Within DFT-r2SCAN, the (100) face of BaIrSnGe (P4/nmm, #129) (film 8.4 angstroms in thickness) is found to have a mean nearest-neighbour (NN) spacing of 2.740 angstrom, a film thickness measured between the outermost atomic centers of 7.340 angstrom and a closest atom–atom distance of 2.390 angstrom.

A Cs substitutional on K (Cs(K)) in K2HfTaO6 (Fm-3m, #225) (site fraction 1/8) was studied in AM05 (remark: doubtful: it includes the strain energy of another functional's geometry), where its substitutional energy equals 1.13 eV.

Within HSE06+D3(BJ), a sheet of SbTeCl (P3m1) (2 layers) (remark: doubtful) is found to have a VBM depth below vacuum of 7.20 eV.

A neutral Hf monovacancy (V(Hf)) (site 3 of 3) in Hf3ZrC2N2 (P4mm, #99) (32-atom simulation cell) was studied in DFT-PBEsol, where its D(E) averaged from about 0.4 eV below to about 0.4 eV above EF equals 0.177 states/eV per atom.

Within SCAN+rVV10, HgGe2S2 (R-3m, #166) is found to have a conduction-band effective mass of 0.30 m_e.

Within optB88-vdW, a neutral Ar interstitial in Zr3WN6 (Cmc21) (40-atom cell, from the pure elements) (remark: doubtful: it includes the strain energy of another functional's geometry) is found to have a ΔEf of 7.94 eV.

Al substituting for Sn (site 3 of 5) in Sn7GeO8 (P4mm) (1 in 14) was studied in SOGGA (remark: doubtful: it includes the strain energy of another functional's geometry), where its substitutional energy equals -1.30 eV.

Within DFT-PBEsol, an In substitutional on Si (In(Si)) in SrPd2GaSi (P4/nmm, #129) (site fraction 1/8) is found to have a D(E) averaged from about 0.4 eV below to about 0.4 eV above EF of 0.517 states/eV per atom.